Task: estimate the HSE06-D3(BJ) result for the band of the O-H stretch of OH bonded to Si (one mode per cell) at the reacting site after the step O-H* + HfCl4 → O-HfCl3* + HCl on β-Si3N4(0001) surface terminated with 6.0 OH and 6.0 NH per nm² (in-plane cell area of 1.5 nm²) (remark: not checked against measurements; the product may have lower forms).
Answer: infrared intensity I⊥ (per cell, field perpendicular to the surface plane) 45 km/mol

Q: What does r²SCAN give for the metal with the most spin at an O vacancy holding one H (charge 0; with one electron trapped on metals) in amorphous oxide with a metal composition of In:Ga:Zn = 1:3:6 (remark: not checked against measurements; a learned potential made the glass; this method's Ga and In couplings were 30 to 70% too small in two measured radicals; the isotropic part lacks core polarization; such forms are almost never the stable ones; some sites may ionize in a larger cell)?
A: The mean isotropic ⁶⁹Ga hyperfine coupling constant over 16 sites where that is Ga is 1909 MHz, the min. A_iso(⁶⁹Ga) of 16 sites where that is Ga is 1009 MHz, the maximum isotropic ⁶⁹Ga HFC over 16 sites where that is Ga is 3758 MHz, the 1σ dispersion of A_iso(⁶⁹Ga) among 16 sites where that is Ga is 737 MHz, the isotropic ⁶⁹Ga hyperfine coupling (mean over the 13 sites where it's bonded to 3 O) is 1982 MHz and the isotropic ⁶⁹Ga hyperfine coupling (mean over the 3 sites where it's bonded to 3 O and 1 H) is 1596 MHz.

Task: estimate the r2SCAN+rVV10 on rescaled r2SCAN geometries result for the point defect F_i in titanium aluminum nitride Ti2AlN (P63/mmc) (1 bar F2 atmosphere, in the absence of compound formation) (remark: not checked against measurements; beyond the dilute limit, so only a formal value).
Answer: log₁₀ ceq (dissolved F atoms per host atom, T = 100 °C) 32.5, log₁₀ ceq (dissolved F atoms per host atom, T = 400 °C) 16.0 and log₁₀ ceq (dissolved F atoms per host atom, T = 800 °C) 8.4

Task: estimate the BEEF-vdW on rev-vdW-DF2 geometries result for an ordered monolayer of the carboxylic acid C5H10O2 (R-COOH → RCOO* + ½ H2, R = butyl) on bare Pd(111) surface (surface density 5.09 molecules per nm², 1 in each cell) (remark: this kind of calculation missed its lab check; r2SCAN+rVV10's magnetism here may be an artefact; such changes were mostly too negative).
Answer: WF shift vs. uncoated substrate -1.19 eV

Q: What does RPBE ΔSCF on r2SCAN+rVV10 geometries give for an O atom (bonded to C; one of 3 alike) of intact adsorbed Co(CO)3(NO) on clean Cu(111) surface (adsorbed at a surface density of 1.14 × 10¹⁴ per cm²) (remark: not checked against measurements)?
A: The O 1s binding energy shift relative to O bonded to C in gas-phase Co(CO)3(NO) (work function of the adsorbate-free surface added) is -2.94 eV.

Task: estimate the HSE result for the Ge_Al–Li_Al pair in aluminum nitride AlN (charge +1, spin 1, about C1 symmetry, nucleus: Al with 4 N at 1.87 to 1.90 Å, 4.62 Å from the atom with the most spin) (remark: the ground state is unsure).
Answer: ²⁷Al nuclear quadrupole coupling constant (NQCC) 5.10 MHz, quadrupolar asymmetry parameter ηQ 0.47, net spin within the atom's Voronoi cell -0.004 electrons, s-orbital spin population in the atom's PAW sphere -0.003 electrons, local p-channel spin population (PAW-sphere projection) -0.005 electrons and integrated d spin density inside the atomic PAW sphere 0.003 electrons

Q: What does rev-vdW-DF2 give for the band of the bend of CH bonded to two C and Rh (mixed with the C-C stretch of CH bonded to two C and Rh; the 4th highest in wavenumber of 6 such; one mode per cell) at the reacting site after the step RuCp2 → Ru(C5H5)* + C5H5* on clean Rh(111) surface (in-plane cell area of 1.0 nm²) (remark: not checked against measurements; the product may have lower forms)?
A: The infrared intensity I⊥ (per cell, field perpendicular to the surface plane) is 0.0 km/mol.

Task: estimate the DD-PBE0 on HSE06 geometries result for the Mn_Ga–F_i pair in gallium nitride GaN (charge -1, spin 2, about Cs symmetry, nucleus: Ga with 4 N at 1.94 to 1.95 Å, 3.19 Å from the atom with the most spin, mean of 2 alike).
Answer: nuclear quadrupole coupling constant (NQCC) of gallium-69 2.26 MHz and net spin within the atom's Voronoi cell 0.009 electrons